Ba2GaNbO6 in Fm-3m, +3% biaxial strain in the (111) plane / DFT (r2SCAN) / lowest zone-center optical phonon frequency (negative if imaginary): 112.9 cm-1 / relative permittivity ε<sub>r</sub> (electronic contribution, averaged over directions): 4.757 / n<sub>avg</sub> (long-wavelength limit, mean over directions): 2.181 / birefringence (n<sub>e</sub> − n<sub>o</sub>): -0.025
triclinic HgGaI<sub>4</sub> in P-1, No. 2 / rVV10 / lowest zone-center optical phonon frequency (negative if imaginary): 16.67 cm-1
monoclinic Ba<sub>5</sub>Te<sub>3</sub>SSe in Cm, No. 8, +3.6% shear, axes [001] and [010] / DFT (r2SCAN) / lowest zone-center optical phonon frequency (negative if imaginary): 44.85 cm-1
monoclinic KRbCdZn<sub>2</sub>Se<sub>4</sub> in Cm, No. 8, at the lattice parameters of KRbMgZn<sub>2</sub>Se<sub>4</sub> / DFT (PBEsol) / lowest zone-center optical phonon frequency (negative if imaginary): 38.39 cm-1 / relative permittivity ε<sub>r</sub> (electronic contribution, averaged over directions): 5.924 / n<sub>avg</sub> (long-wavelength limit, mean over directions): 2.434
monoclinic In<sub>2</sub>Al<sub>2</sub>P<sub>3</sub>Sb in Cm, No. 8, at the lattice parameters of In<sub>2</sub>Al<sub>2</sub>As<sub>3</sub>Sb / DFT (r2SCAN) / lowest zone-center optical phonon frequency (negative if imaginary): 60.53 cm-1
SrMgCd2Zn2 in P-3m1 / DFT (PBEsol) / lowest zone-center optical phonon frequency (negative if imaginary): 60.63 cm-1 / e-ph resistivity at room temperature (I ∥ ab): 11.40 uOhm cm / ρ<sub>ph</sub>(300 K) along c: 54.97 uOhm cm / electron-phonon coupling constant λ: 0.494 / mean free path of electrons at room temperature: 8.549 nm
orthorhombic Pb<sub>3</sub>Ge<sub>5</sub> in Amm2, No. 38, biaxial ε<sub>∥</sub> = +1.5%, (010) plane / DFT (PBEsol) / lowest zone-center optical phonon frequency (negative if imaginary): 19.60 cm-1
ScPtPd2 in P4/mmm, at 5 GPa / DFT (r2SCAN) / lowest zone-center optical phonon frequency (negative if imaginary): 131.9 cm-1
trigonal CdZn<sub>2</sub>Se<sub>3</sub> in P3m1, No. 156 / DFT (PBEsol) / lowest zone-center optical phonon frequency (negative if imaginary): 36.29 cm-1
LaBiRuAlO6 in R3 / DFT (r2SCAN) / lowest zone-center optical phonon frequency (negative if imaginary): -870.7 cm-1
orthorhombic InSbO<sub>4</sub> in Cmcm, No. 63 / hybrid DFT (HSE06) / lowest zone-center optical phonon frequency (negative if imaginary): 98.11 cm-1
orthorhombic Ti<sub>3</sub>Ir<sub>2</sub>AgGaAl<sub>2</sub> in Amm2, No. 38 / SevenNet-l3i5 (machine-learned potential) / lowest zone-center optical phonon frequency (negative if imaginary): 54.25 cm-1
O1-NiO<sub>2</sub>, uniaxial [1-100] strain of +1.5% / rev-vdW-DF2 / lowest zone-center optical phonon frequency (negative if imaginary): 479.4 cm-1 / orientation-averaged phonon thermal conductivity at room temperature: 187.3 W/m-K / κ<sub>L</sub> perpendicular to c at room temperature: 279.3 W/m-K / c-axis lattice thermal conductivity at room temperature: 3.171 W/m-K / Tr(κ<sub>L</sub>)/3 at room temperature with zero isotopic mass variance: 218.6 W/m-K
YLuO3 in R32 / PET-OMat-S (machine-learned potential) / lowest zone-center optical phonon frequency (negative if imaginary): 124.0 cm-1 / orientation-averaged phonon thermal conductivity at room temperature: 8.627 W/m-K / κ<sub>L</sub> perpendicular to c at room temperature: 8.707 W/m-K / c-axis lattice thermal conductivity at room temperature: 8.468 W/m-K / Tr(κ<sub>L</sub>)/3 at room temperature with zero isotopic mass variance: 8.629 W/m-K
rhombohedral KLaSSe in R3m, No. 160 / DFT (PBEsol) / lowest zone-center optical phonon frequency (negative if imaginary): 93.76 cm-1 / relative permittivity ε<sub>r</sub> (electronic contribution, averaged over directions): 5.168 / orientation-averaged phonon thermal conductivity at room temperature: 3.245 W/m-K / κ<sub>L</sub> perpendicular to c at room temperature: 4.172 W/m-K / c-axis lattice thermal conductivity at room temperature: 1.391 W/m-K / Tr(κ<sub>L</sub>)/3 at room temperature with zero isotopic mass variance: 3.281 W/m-K
tetragonal ZrNbN<sub>2</sub> in P4/mmm, No. 123, +3.38% shear, axes [110] and [001] / hybrid DFT (HSE06) / lowest zone-center optical phonon frequency (negative if imaginary): 136.9 cm-1
YSi2 in P6/mmm, +3.6% uniaxial strain along [1-100], other dimensions held / DFT (PBEsol) / lowest zone-center optical phonon frequency (negative if imaginary): 145.7 cm-1
tetragonal Ti<sub>4</sub>Fe in I4/m, No. 87, biaxial ε<sub>∥</sub> = +0.8%, (001) plane / DFT (PBEsol) / lowest zone-center optical phonon frequency (negative if imaginary): 93.88 cm-1
orthorhombic SnS in Pnma, No. 62, biaxial ε<sub>∥</sub> = -3%, (001) plane / DFT (LDA) / lowest zone-center optical phonon frequency (negative if imaginary): 49.38 cm-1
tetragonal PtAl<sub>4</sub>Si in P4/mmm, No. 123 / DFT (PBEsol) / lowest zone-center optical phonon frequency (negative if imaginary): 141.6 cm-1 / e-ph resistivity at room temperature (I ∥ ab): 18.19 uOhm cm / ρ<sub>ph</sub>(300 K) along c: 20.45 uOhm cm / electron-phonon coupling constant λ: 0.388 / mean free path of electrons at room temperature: 11.18 nm
scheelite-type LaAsO<sub>4</sub> / r2SCAN+D3(BJ)-ATM / lowest zone-center optical phonon frequency (negative if imaginary): 112.5 cm-1 / relative permittivity ε<sub>r</sub> (electronic contribution, averaged over directions): 3.733 / n<sub>avg</sub> (long-wavelength limit, mean over directions): 1.932 / birefringence (n<sub>e</sub> − n<sub>o</sub>): -0.015
orthorhombic CdMg<sub>4</sub>Se<sub>4</sub>Te in Imm2, No. 44 / PET-OMat-S (machine-learned potential) / lowest zone-center optical phonon frequency (negative if imaginary): 35.84 cm-1
cubic K<sub>2</sub>HfWO<sub>6</sub> in Fm-3m, No. 225 / DFT (r2SCAN) / lowest zone-center optical phonon frequency (negative if imaginary): 116.8 cm-1 / relative permittivity ε<sub>r</sub> (electronic contribution, averaged over directions): 4.810 / n<sub>avg</sub> (long-wavelength limit, mean over directions): 2.193 / birefringence (n<sub>e</sub> − n<sub>o</sub>): 0.000
TaTiW2 in Imm2 / MACE-MPA-0 (machine-learned potential) / lowest zone-center optical phonon frequency (negative if imaginary): 126.1 cm-1